When Cu on Al's site in RuAl (Pm-3m) is calculated with LAK + defect scattering theory (remark: not checked against measurements), the residual resistivity per atomic percent in the dilute limit is 6.30 μΩ cm per at.%.
We ran transition-state theory on HSE06-D3(BJ)//r2SCAN+rVV10 on the reaction Ru(dmbd)(CO)3 → RuC9H10O3(NH2)* (in which the surface's Si-N bond parts, with what it took from the surface in brackets; Ru(dmbd)(CO)3 = tricarbonyl(2,3-dimethylbutadiene)ruthenium) on a-Si3N4 slab terminated by NH2 (4.3 nm⁻²) and NH (4.3 nm⁻²) (1.16 nm² supercell, gas pressure 10 Pa) (remark: r2SCAN+rVV10 missed its lab check on sticking probabilities; its edge-sharing tetrahedra may be unusually reactive; one patch of a glass that a learned potential made; the slab has a lower form; with estimated vibrations) and found that its log10 of the rate constant from the adsorbed state in s⁻¹ at 250 °C is -6.5.
When a freestanding (011)-oriented HfO2 thin film 8 cation layers thick, cut from the ferroelectric orthorhombic Pca2_1 phase (polar direction c, surface excess of 1 O per 37 Å² on each side, as peroxo species) is calculated with r2SCAN+rVV10 (remark: not checked against measurements; it may have no barrier to the lower form; only metastable), the ECoN in cation layer 7 (numbered from the positive face of the polarization) is 6.5 and the ECoN in cation layer 8 (numbered from the positive face of the polarization) is 5.8.
When a surface O atom (bonded to H and Si, and to Hf of the adsorbate; donating an H bond to O; 0.5 Å below the adsorbate-free surface's top heavy atom) beside intact adsorbed HfF4 on a-SiO2 functionalized with OH at 4.1 groups/nm² (surface concentration Γ = 0.69 nm⁻²) is calculated with PBEsol ΔSCF on r2SCAN+rVV10 geometries (remark: its lab check passed, but had no case like this; one small patch, and a learned potential made the glass; the surface is metastable, as it has a lower form), the BE(O 1s) relative to E_vac of the surface prior to adsorption (single-line experimental calibration) is 538.63 eV and the binding energy offset of the oxygen 1s photoemission peak from the substrate's own peak is 0.47 eV.
When a defect pair of the O self-interstitial and the H interstitial in ZnGaInO4 (P2/m, monoclinic) (Ga and Zn ordered in rows, charge 0, spin 1/2, about C1 symmetry, nucleus: Ga with 5 O at 1.84 to 2.17 Å, 3.58 Å from the atom with the most spin) is calculated with HSE06 (remark: this charge is never the stable one), the ⁶⁹Ga quadrupolar coupling constant C_Q is 13.0 MHz, the quadrupole asymmetry parameter is 0.49, the integrated spin magnetization in the atom's Voronoi volume is 0.001 electrons, the net s-electron spin within the atom's projector augmented-wave sphere is -0.001 electrons and the d-projected spin magnetization within the atom's PAW sphere is 0.002 electrons.
When the aqueous reaction H2SO4 + Si(OH)3(N(SiH3)2) → Si(OH)3(OS(O)2(OH)) + SiH3(NHSiH3) (undissociated molecules at 1 mol/L in pure water, no explicit solvent) is calculated with PBE0-D3(BJ)/SMD//B3LYP-D4 (remark: checked against only a few measurements), the Δ_rG(25 °C) is -22.9 kJ mol⁻¹.
We ran r2SCAN+rVV10 on a 6-atom Pd cluster on Si(111), with one CH3 on each top Si atom (lowest form found, unreacted with the surface) (remark: this method missed its lab check; may include a change of the surface itself; an atom lies within the surface; rests on an intact structure that is metastable against reacting with the surface) and found that its average energy per atom needed to remove all atoms of the cluster from the surface to vacuum as free atoms is 2.52 eV and its splitting energy into 3-atom + 3-atom adsorbed clusters is 3.22 eV.
We ran r2SCAN+rVV10 on Ru adatom on a free-standing 1H-MoSe2 monolayer with two neighbouring V_Se2 column vacancies, top and bottom Se missing in each (adsorbed state, relaxed) (remark: this method missed its lab check) and found that its distance of the atom from the monolayer mid-plane is 1.25 angstrom.
We ran transition-state theory on HSE06-D3(BJ)//r2SCAN+rVV10 on HfCl4 adsorbed on a full inhibitor layer of butylphosphonic acid (bound by BuPO3H2 + OH* → PC4H10O3* + H2O; 5.4 per nm²), less one molecule per cell, on amorphous Al2O3 with 7.2 OH per 100 Å² of surface (1.11 nm² supercell, gas pressure 10 Pa) (remark: not checked against measurements; it binds more strongly between the inhibitors; one patch of a glass that a learned potential made; rates may be too high at low temperature; the reference layer relaxed to a lower form; the slab has a lower form; with estimated vibrations) and found that its log10 θ_eq of the intact molecule at 250 °C, neglecting reactions is -5.2.
When wurtzite Al0.67Sc0.33N with 16.7% B on the cation sublattice ((0001) thin film under -2% biaxial strain, one quasirandom Al24Sc16B8N48 supercell) is calculated with r2SCAN+rVV10, the mean Al charge state from Bader partitioning, positive for electron loss is 2.49 e, the mean Sc charge state from Bader partitioning, positive for electron loss is 1.88 e, the mean B charge state from Bader partitioning, positive for electron loss is 2.24 e and the mean N charge state from Bader partitioning, positive for electron loss is -2.25 e.
When an In atom (bonded to 5 O at 2.05 to 2.48 Å) in amorphous 1:2:1 indium-gallium-zinc oxide (defect-free, melt-quenched sample 1) is calculated with HSE06 on r2SCAN geometries (remark: such values missed their lab check, which had only other elements; a learned potential made the glass), the C_Q(¹¹⁵In) is 217 MHz.
When substitutional As on the N site at the (11-20) prismatic stacking fault in GaN (P6_3mc, hexagonal) (R = 1/2[1-101], q = 0) is calculated with HSE06 on r2SCAN geometries (remark: not checked against measurements), the segregation energy at the site closest to the fault plane (negative = bound) is -0.393 eV.
We ran harmonic transition-state theory on optB88-vdW//rev-vdW-DF2 on the reaction Ru(acac)2(CO)2* → Ru(CH3C(O)CHC(CH2)O)(acac)(CO)2* + H* on Ru(0001) precovered with 1.3 acac per nm² (1.59 nm² cell, acac: acetylacetonate) (remark: the same calculation in rev-vdW-DF2 missed its lab check on clean surfaces' barriers; the barrier may be too high, as the path starts above the reactants' lowest state; any barrier to entering the layer is left out; may be too fast, as any rise to the separated fragments isn't counted) and found that its log₁₀ of the reaction probability per gas-surface collision at 300 °C, without blocking by the layer is 0.0.
When the gas-phase ligand exchange Ir(acac)(cod) + BH3 → IrH(cod) + BH2OC(CH3)(CHC(CH3)(O)) (acac: acetylacetonate, cod: 1,5-cyclooctadiene) is calculated with PW6B95-D3(BJ)//ωB97X-D3(BJ) (remark: not checked against measurements), the molar reaction enthalpy Δ_rH at T = 298 K is 8.5 kJ mol⁻¹.
When the reaction HfCl4 → HfCl3* + Cl* (with one of the surface's OH pulled off it and onto the Hf) on Cu2O(100) with 5.6 bridging OH per nm² (a model of copper's native oxide) (1.43 nm² cell, gas at 10 Pa) is calculated with transition-state theory on rev-vdW-DF2//r2SCAN+rVV10 (remark: this method missed its lab check on sticking probabilities; a lower path may exist), the log10 of the rate constant from the adsorbed state in s⁻¹ at 250 °C is 8.1.
When Ga-site Fe in CuAu-ordered AlGaAs2 (alloy with ordered site occupancies) is calculated with r2SCAN with HSE06 band edges (remark: this method missed its lab check on levels), the ZPL position for electron capture by a center of charge 0 is 0.93 eV, the lattice relaxation energy for electron capture by the 0 charge state is 0.10 eV and the emission FWHM at 300 K for electron capture in charge state 0 is 0.17 eV.
When wurtzite-type ZnO with lithium substituted on 4.17% and gallium on 4.17% of the cation sites (σ = 0, single SQS configuration, Zn44Li2Ga2O48) is calculated with LDA (remark: the same calculation in r2SCAN+rVV10 missed its lab check), the ion-clamped dielectric constant perpendicular to c is 4.86 and the ε_∞ parallel to c is 4.92.
When a dangling bond on an N atom bonded to three Ga, near SiO2/polar-GaN interfaces (N-face GaN(000-1)/SiO2, interface no. 2, 1.1 Å on the GaN side) is calculated with HSE06 (remark: one site in one model; this method failed its lab check on Si and SiC), the E(0/-1) − E_V, with E_V of GaN is 1.61 eV.
We ran harmonic transition-state theory on optB88-vdW//rev-vdW-DF2 on HF* → F* + H* on F-precovered Mo(110) (10.7 F atoms/nm²) (simulation cell of 1.12 nm² in the surface plane) (remark: the same calculation in rev-vdW-DF2 missed its lab check on clean surfaces' barriers; the layer rearranges into a higher form than its reference, and a lower one may exist; the layer has a lower arrangement that the search missed) and found that its log10 of the site-normalized backward rate constant in s⁻¹ at unit coverages, 300 °C is -0.7.
When the gas-phase dissociation GaH(NMe2)2 → GaH(NMe2) + NMe2 is calculated with ωB97M-V//ωB97X-D3(BJ) (remark: not checked against measurements), the bond strength (BDE, 0 K) is 3.18 eV.
When Mg-site W in sellaite (MgF2) is calculated with r²SCAN, the d_min(W–F), q = +4 is 1.87 angstrom, the off-center displacement of W (charge state +4) is 0.53 angstrom, the d_min(W–F), q = +3 is 1.86 angstrom, the off-center displacement of W (charge state +3) is 0.00 angstrom, the d_min(W–F), q = +2 is 1.96 angstrom and the off-center displacement of W (charge state +2) is 0.01 angstrom.
We ran a collision-limit estimate on r2SCAN-D4//PBE0-D3(BJ) on the gas-phase reaction [GaMe2(OiPr)]2 → 2 GaMe2(OiPr) (remark: not checked against measurements) and found that its log10(k∞,max/s⁻¹) at 200 °C is 0.1, its log10(k∞,max/s⁻¹) at 300 °C is 3.7 and its log10(k∞,max/s⁻¹) at 400 °C is 6.2.
When an O atom (bonded to 1 In and 2 Ga; 3.80 Å from the defect) at an O vacancy holding one H (charge -1; as H on metal; the missing O was bonded to 1 In and 3 Ga; nearest metals Ga at 1.5 Å, Ga at 2.1 Å, Ga at 2.1 Å, In at 2.3 Å and In at 3.5 Å) in amorphous indium-gallium oxide (1:5 In:Ga) is calculated with r²SCAN (remark: not checked against measurements; a learned potential made the glass; metals trap two of the electrons, and in HSE06 such forms are almost never as stable as charge +1; without the cell's charged background, about 0.2 eV higher per unit of positive charge; with the core hole its sign may differ), the O 1s BE shift (initial state only) vs. mean O BE of the defect-free film is 0.46 eV and the initial-state O 1s core-level shift (CLS) from the same atom's binding energy in the pristine structure is -0.16 eV.
We ran r2SCAN+rVV10 on the reaction MoCp2H2 → MoH(C5H5)2* + H* (MoCp2H2 = bis(cyclopentadienyl)dihydridomolybdenum) on bare C54-TiSi2(001) (1.57 nm² cell) (remark: the slab has a lower form) and found that its Bader atomic charge of the Si atom taking part in the reaction, at the transition state is -0.03 e, its Bader atomic charge of the Mo atom taking part in the reaction, at the transition state is 0.83 e and its Bader atomic charge of the H atom taking part in the reaction, at the transition state is -0.61 e.